Simulation summary

Formula & Space group & System & Functional & Remark & Result \\
\hline
CaCu2SiTe4 & I-42m & - & DFT-LDA & - & formation enthalpy -0.4 eV atom⁻¹ \\
lithium hexafluoroantimonate & Fm-3m & - & PET-MAD-S 1.6 (machine-learned potential) & - & K0 35 GPa \\
pyrite-type SnN₂ & - & - & DD-r2SCANH & - & calculated band gap Eg 2.4 eV \\
CuInSiSe4 & I-4 & - & DFT (PBEsol) & doubtful & orientationally averaged electronic relative permittivity εr,∞ 9.034; directionally averaged long-wavelength refractive index 3.006 \\
TaRu₃ & P6₃/mmc & - & r2SCAN meta-GGA & - & DOS near EF (about ±0.2 eV) 1.179 states/eV per atom \\
K₂Pd₃Se₄ & Fmmm & - & r2SCAN+D3(BJ) & - & hole effective mass (harmonic mean over directions) 0.678 m_e \\
CuAgAl2O4 & P-6m2 & 1 + 1 superlattice & DFT (PBEsol) & - & electron band mass 0.70 m_e \\
3R-tungsten disulfide & R3m & [11-20]–[1-100] shear strain: +1.2% & DFT-LDA & - & E(ε) − E(0) 0.790 meV per atom; τ 1.250 GPa \\
HfPt₂Au & I4/mmm & (001) plane strained biaxially by +0.5% & r2SCAN meta-GGA & - & lattice parameter a 4.087 Å; lattice parameter c 8.014 Å; mass density 19.00 g/cm^3; mean nearest-neighbour distance 2.862 Å; shortest center-to-vertex distance in the Au coordination polyhedron 2.862 Å; distance from gold to the furthest atom in its first coordination sphere 2.890 Å \\
YWF₆ & Fm-3m & - & r2SCAN+SOC & - & volume 19 Å³ per atom \\
In₅NP₄ & I-4 & - & SCAN & - & calculated band gap Eg 0.5 eV \\
Ti₆O & P-31m & uniaxial strain ∥ [11-20]: -1% & DFT (PBEsol) & without LO-TO splitting & highest phonon wavenumber at q = 0 (without LO–TO splitting) 524 1/cm \\